Calculated properties

HSE06 with spin–orbit coupling gives As-doped a-Ti0.50Si0.50/Si contact sample 7 (dopant on Si site 3, layer 1, coordination: 4 Ti + 2 Si) a segregation energy relative to the bulk of -1.29 eV and an electron injection barrier shift of -0.04 eV. PET-MAD (a learned potential) gives oxygen adsorbed on a single atomic layer of aluminum on platinum (111) an E_ads(O) at 1/4 ML of -5.45 eV, an adsorption energy E_ads of the O added between 1/4 and 1/2 ML of -6.09 eV, an energy of adsorption of additional oxygen from 1/2 up to 1 monolayer coverage of -6.62 eV and an ω⊥ of adsorbed O at θ = 1/4 ML of 466 1/cm. r2SCAN (VASP, relaxed, k points: 4) gives As for Si in plane 3 (site 1, with 3 Ge and 1 Si as neighbours) at a contact of amorphous Ti0.50(Si,Ge)0.50 on Si0.5Ge0.5, sample 7 a segregation energy relative to the bulk of -0.58 eV, an electron injection barrier shift of -0.820 eV and a dopant-induced volume change of 2.32 Å3. r²SCAN predicts that the P-doped Ir Σ5(210) GB (interstitial site 1) has a grain boundary segregation energy per defect of -2.42 eV, a grain boundary energy of -0.72 J m⁻², a volume expansion per unit boundary area of 0.844 Å and a specific resistance γR of 0.632 fΩ m². the mean of r2SCAN and BEEF-vdW gives O/Pd(111) at +4% strain an E_ads(O) at 1/4 ML of -1.52 eV, an adsorption energy E_ads of the O added between 1/4 and 1/2 ML of -0.92 eV, an ω⊥ of adsorbed O at θ = 1/4 ML of 390 1/cm and an energy change on swapping the surface and subsurface layers under oxygen of 0.00 eV atom⁻¹. MP2 (Psi4) predicts that the insertion of SiH(SiH3) into the H3Si–SeH bond has a barrier to insertion of -61.19 kJ mol⁻¹. HSE06 predicts that the As jump along the Si3+–O–Si4+ linkage in a-SiO2 with one VO (across site 4, Si–O–Si bond angle of 119°, q = +1) has a total-energy change for the migration step of 0.430 eV. r²SCAN predicts that the Ga-doped a-Ti0.50Si0.50/Si contact (sample 11, dopant on Si site 1 in plane 4, with 4 Si neighbors) has a dopant-induced volume change of 0.797 Å3, a residual energy after dopant removal of 0.00030 eV and a residual volume change after dopant removal (absolute value) of 0.14 Å3. HSE06 gives the P jump along the Si(1+)-O-Si(2+) bridge at a roughened Si(001)/SiO2 interface (across 19: 146° Si-O-Si angle) a formation energy referenced to the atom in crystalline Si of 2.50 eV, a total-energy change for the migration step of 0.540 eV and a migration energy barrier of 0.58 eV. HSE06 with spin–orbit coupling predicts that B-doped a-Ti0.50Si0.50/Si contact sample 10 (dopant on Si site 1, layer 1, coordination: 1 Ti + 4 Si) has a segregation energy relative to the bulk of -0.86 eV and an electron injection barrier shift of 0.201 eV. HSE06 with spin–orbit coupling predicts that In-doped a-Ti0.50Si0.50/Si contact sample 11 (dopant on Si site 1, layer 1, coordination: 3 Ti + 3 Si) has a segregation energy relative to the bulk of -1.65 eV and an electron injection barrier shift of 0.05 eV. LDA (VASP, on a learned potential's structure, mesh ang: 32) predicts that the O-doped Mo Σ13(510) GB (interstitial site 1) has a grain boundary segregation energy per defect of -2.14 eV and a grain boundary energy of 0.53 J m⁻². a tunnelling model on HSE06 with spin–orbit coupling predicts that substitutional S on Si site 8 of plane 4, with 4 Si nearest neighbors, in wide sample 7 of an amorphous Ti0.50Si0.50 contact to Si has a log₁₀[ρc/(Ω cm²)] of -9.35. HSE06 (CP2K, on relaxed structures) predicts that C migration along the Si⁰-Si³⁺-O path at the Si(110)/SiO2 interface (model H, entry 17, Si-Si bond length 2.34 Å, Si-O-Si angle 129°) has a formation energy referenced to the atom in crystalline Si of 1.99 eV. HSE06 predicts that the interfacial Si hop in Si(110)/SiO2 (model B, path O-Si⁴⁺-O around site 9, θ(Si-O-Si) = 130°, 122°) has a formation energy referenced to the atom in crystalline Si of 3.93 eV, a total-energy change for the migration step of -1.61 eV and a migration energy barrier of 0.65 eV. LDA (CP2K, on a learned potential's structure, f shell: True, mesh ang: 40, transmission mesh ang: 200) gives a vacancy-containing (10-12) GB in Ru (tight site vacant) a specific resistance γR of 0.46 fΩ m². r²SCAN predicts that the Σ17(530) Cu GB with O_i at site 3 has a volume expansion per unit boundary area of 0.439 Å and a specific resistance γR of 0.465 fΩ m². r2SCAN (VASP, four layers) gives O/Re(0001) at +6.5% strain an E_ads(O) at 1/4 ML of -4.10 eV. HSE06 (VASP, on a learned potential's structure, mesh: 2) gives an atom of oxygen migrating along Si(0)–Si(II)–O at the model B (001) Si–SiO2 interface (entry 20, 2.36 Å Si–Si bond, 142° Si–O–Si angle) a formation energy referenced to the atom in crystalline Si of -1.17 eV. LDA (CP2K, unrelaxed, basis: double-ζ polarised, grid ry: 600, mesh ang: 28, transmission mesh ang: 130) gives the Mo Σ13(510) grain boundary a specific resistance γR of 0.587 fΩ m². CCSD(T) at the basis limit predicts that the insertion of SiClBr into the H3Si–SiH3 bond has a barrier to insertion of 70.10 kJ mol⁻¹, a reaction energy E_rxn of -144.64 kJ mol⁻¹ and an attacker singlet/triplet gap of 215.81 kJ mol⁻¹. the mean of r2SCAN and BEEF-vdW predicts that the O/Th(1 ML)/Ce/Th(111) system has an E_ads(O) at 1/4 ML of -5.35 eV and an ω⊥ of adsorbed O at θ = 1/4 ML of 353 1/cm. r2SCAN (VASP, on a learned potential's structure, cutoff ev: 450, mesh ang: 32, semicore: True) gives a Σ19(331) grain boundary in Rh with O at interstitial site 1 a grain boundary segregation energy per defect of -1.53 eV. HSE06 (VASP, on a learned potential's structure, mesh: 2) gives the hop of sulfur along the 148° Si(II)–O–Si(III) linkage (site 30) in Si(110)/SiO2 interface model C a formation energy referenced to the atom in crystalline Si of 1.62 eV.